Calculations on O bound to the Ta vacancy in hexagonal TaB₂ (space group P6/mmm) with PBEsol on rescaled r²SCAN geometries (remark: not checked against measurements; the real crystal is probably full of vacancies, unlike this ideal one) yield a log₁₀(N_vac/N_host) for a trapped O fraction of 0.5 at T = 100 °C of -17.3, a log₁₀(N_vac/N_host) for a trapped O fraction of 0.5 at T = 400 °C of -10.0 and a log₁₀(N_vac/N_host) for a trapped O fraction of 0.5 at T = 800 °C of -6.6.